First-principles data

At the GLLB-SC level, monoclinic MgGaSiN3 (Cc) (+2% biaxial strain parallel to (001)) shows a theoretical bandgap energy of 5.3 eV.
According to HISS, Ir5Pd (P4/mmm) (on the lattice of Pt5Pd) has a theoretical bandgap energy of 0.0 eV.
According to DFT (LDA), triclinic PbBiAsO5 (P-1) has a theoretical bandgap energy of 3.0 eV.
According to DFT (LDA), Sc3Ir2Zn (P4/mmm) has a theoretical bandgap energy of 0.0 eV.
At the PBEsol+DMFT level, tetragonal MnCoLi2 (P4/mmm) shows a theoretical bandgap energy of 0.0 eV.
According to CAM-B3LYP, cubic Li2ZnSi (F-43m) has a theoretical bandgap energy of 3.0 eV.
At the DFT (r2SCAN) level, tetragonal TiAl2 (I41/amd) (-0.75% biaxial strain parallel to (001)) shows a theoretical bandgap energy of 0.0 eV.
At the DFT (LDA) level, orthorhombic ZrCuAl (Imma) (under uniaxial strain of +1.5% in the [010] direction) shows a theoretical bandgap energy of 0.0 eV.
At the DFT (r2SCAN) level, monoclinic ZnInGeAs3 (Cm) (+3% biaxial strain parallel to (001)) shows a theoretical bandgap energy of 0.0 eV.
At the MN15 level, trigonal Ti2SnPtS8 (P3m1) (-0.8% biaxial strain parallel to (0001)) (remark: doubtful: the k-points may have missed a band edge, or a crossing of bands) shows a theoretical bandgap energy of 2.6 eV.
According to DFT (LDA), cubic V7Ag (Im-3m) has a theoretical bandgap energy of 0.0 eV.
According to SCAN, tetragonal Ir5Cu (P4/mmm) (using the Ni5Cu cell parameters) has a theoretical bandgap energy of 0.0 eV.
At the hybrid DFT (HSE06) level, hexagonal Ta2Sn (P63/mmc) shows a theoretical bandgap energy of 0.0 eV.
At the hybrid DFT (HSE06) level, tetragonal Pb4SbAsBr2 (I-4m2) (+4.5% biaxial strain parallel to (001)) shows a theoretical bandgap energy of 0.2 eV.
At the DFT (PBEsol) level, MgYPd (P-62m) shows a theoretical bandgap energy of 0.0 eV.
According to hybrid DFT (HSE06), orthorhombic LaScPtCoZn4 (Amm2) has a theoretical bandgap energy of 0.0 eV.
According to mTASK, C6H6F8O6 (C2/c) (at 4 GPa) has a theoretical bandgap energy of 6.0 eV.
At the DFT (PBEsol) level, rhombohedral FeCl2F6 (R-3) (pressure: 6 GPa) shows a theoretical bandgap energy of 0.0 eV.
According to vdW-DF2, triclinic Cu2CdSnSeTe3 (P1) has a theoretical bandgap energy of 0.0 eV.
According to hybrid DFT (HSE06), Li2MgCoN2 (R3m) (remark: not the ground state; doubtful) has a theoretical bandgap energy of 1.0 eV.
At the DFT (PBEsol) level, hexagonal Ti5Al3C (P63/mcm) shows a theoretical bandgap energy of 0.0 eV.
At the hybrid DFT (HSE06) level, trigonal Fe2Al (P-3m1) shows a theoretical bandgap energy of 0.0 eV.
According to hybrid DFT (HSE06), tetragonal Hf4Ni4TlInSb2 (I-4) (using the Hf4Pt4TlInSb2 cell parameters) has a theoretical bandgap energy of 0.3 eV.
According to GW (G0W0 from PBEsol), α-quartz SiO2 (P3121) has a theoretical bandgap energy of 8.8 eV. Measurements on it find a band gap of 9.0 eV (quartz, approximate).
At the SOGGA11 level, VGeO4 (Cmmm) shows a theoretical bandgap energy of 0.0 eV.
According to hybrid DFT (HSE06), tetragonal RaAgSF (P4/nmm) (under uniaxial strain of +3% in the [001] direction) has a theoretical bandgap energy of 2.2 eV.
At the r2SCAN+D3(BJ) level, C7H4Br2S (P21/m) shows a theoretical bandgap energy of 1.4 eV.
According to HSE12, GaSCl (Amm2) (+1.5% biaxial strain in the (001) plane) has a theoretical bandgap energy of 4.1 eV.
At the HISS level, Ni2Pd2SbAs (P4mm) shows a theoretical bandgap energy of 0.0 eV.
According to HSE06+D3(BJ), orthorhombic VW3Se8 (Pmm2) (-1.5% equibiaxial strain in (010), other strain components zero) has a theoretical bandgap energy of 0.0 eV.
According to DFT (r2SCAN), monoclinic KTlO (C2/m) (under uniaxial strain of -0.8% in the [100] direction) has a theoretical bandgap energy of 1.5 eV.
According to GW (G0W0 from r2SCAN), rhombohedral Pb3HgZnS5 (R3m) has a theoretical bandgap energy of 1.0 eV.